| crystal | case | theory | remark | core-level Ru 3d5/2 binding-energy shift (relative to Ru bonded to 8 C in gaseous RuCpEt(CO)2, after adding the adsorbate-free surface's work function) [eV] |
|---|---|---|---|---|
| bare W(110) | Ru atom (bonded to 8 C, and to W of the surface) of intact adsorbed RuCpEt(CO)2, coverage 0.88 per nm² | PBEsol ΔSCF on r2SCAN+rVV10 geometries | not checked against measurements; less sure for a transition metal in a compound | -1.65 |